Crystal	Case	Method	Remark	Result
loss of one H atom from adsorbed CHCHNH2 to the surface, forming CHCHNH* and H*, on Al-terminated NiAl(100)	-	optB88-vdW//rev-vdW-DF2	the same calculation in rev-vdW-DF2 missed its lab check	reaction barrier measured from the adsorbed reactant 1.22 eV
(CH3)2NNH2* dissociation into N(CH3)2* and NH2* on O-precovered Ru(0001) (9.8 O/nm²)	1.02 nm² cell	r²SCAN+rVV10//rev-vdW-DF2	the same calculation in rev-vdW-DF2 missed its lab check on clean surfaces' barriers	reaction barrier measured from the adsorbed reactant 0.84 eV; transition-state energy relative to that on the clean surface, both referenced to the gas phase 0.10 eV
dissociation of adsorbed N2O to adsorbed N2 and O on Rh(111) with 1.9 preadsorbed acetylacetonate ligands per nm²	1.57 nm² cell, acac: acetylacetonate	optB88-vdW//rev-vdW-DF2	the same calculation in rev-vdW-DF2 missed its lab check on clean surfaces' barriers	reaction barrier measured from the adsorbed reactant 0.08 eV; Ea of the reverse step, with the products adsorbed apart as the reference 2.61 eV; transition-state energy relative to the gas-phase reactant -0.65 eV
surface reaction CH3CHCH2N(CH3)CH3* → CH3CHCHN(CH3)CH3* + H* over θ-CuAl2(101) (Al/Cu termination)	-	r²SCAN+rVV10//rev-vdW-DF2	the same calculation in rev-vdW-DF2 missed its lab check	reaction barrier measured from the adsorbed reactant 1.06 eV
reaction Al(C2H5)(EtCp)* → Al(C2H5)* + (EtCp)* on Al/Ru-terminated RuAl(110)	-	RPBE//rev-vdW-DF2	an adsorbate's ring lies on the surface, and has nearly left its metal	reaction barrier measured from the adsorbed reactant 0.20 eV
reaction Co(EtCp)2* → Co(EtCp)* + (EtCp)* on Si-terminated CoSi2(111) precovered with 8.1 H per nm²	1.49 nm² cell	rev-vdW-DF2	this method missed its lab check on clean surfaces' barriers; the layer has a lower arrangement that the search missed; the saddle is mainly another motion than the bond's breaking	reaction barrier measured from the adsorbed reactant 1.57 eV
reaction Hf(MeCp)2* → Hf(MeCp)* + (MeCp)* on Si-terminated HfSi(210) (axes b < c < a)	-	rev-vdW-DF2	this method missed its lab check	reaction barrier measured from the adsorbed reactant 0.79 eV
reaction Ir(CH2CHCHCH2)(Cp)* → Ir(Cp)* + CH2CHCHCH2* on Ir(211) precovered with 1.6 (Cp) per nm²	1.82 nm² cell	optB88-vdW//rev-vdW-DF2	the same calculation in rev-vdW-DF2 missed its lab check on clean surfaces' barriers; the barrier may be too high, as the path starts above the reactants' lowest state	reaction barrier measured from the adsorbed reactant 0.76 eV; transition-state energy relative to the gas-phase reactant -3.10 eV; transition-state energy relative to that on the clean surface, both referenced to the gas phase 1.03 eV
the reaction MoOCl3* → MoOCl2* + Cl* on Mo(110) precovered with 10.7 NH per nm²	1.12 nm² cell	r²SCAN+rVV10//rev-vdW-DF2	the same calculation in rev-vdW-DF2 missed its lab check on clean surfaces' barriers; the layer rearranges into a higher form than its reference, and a lower one may exist; it may split as it lands	reaction barrier measured from the adsorbed reactant 0.37 eV
reaction N2* → 2 N* on Al/Cu-terminated η2-CuAl(001) (axes b < c < a)	-	rev-vdW-DF2	this method missed its lab check	reaction barrier measured from the adsorbed reactant 1.56 eV; transition-state energy relative to the gas-phase reactant 1.35 eV
splitting of surface-bound Si2H6 into adsorbed SiH3SiH2 and one hydrogen adatom on the silicon-terminated (112) face of tetragonal MoSi2 precovered with 4.8 chlorine atoms per square nanometer	1.24 nm² cell	RPBE//rev-vdW-DF2	the surface itself rearranges; the layer rearranges into a higher form than its reference, and a lower one may exist; only an estimate, as no saddle converged; the reactant is unbound in this method, so this means little	reaction barrier measured from the adsorbed reactant 0.94 eV
AlBr2Cl* dissociation to AlBr2* + Cl* on the (110) face of Al-terminated D0₂₃ (ZrAl3-type) ZrAl3	-	r²SCAN+rVV10//rev-vdW-DF2	the same calculation in rev-vdW-DF2 missed its lab check	reaction barrier measured from the adsorbed reactant 0.11 eV; transition-state energy relative to the gas-phase reactant -2.28 eV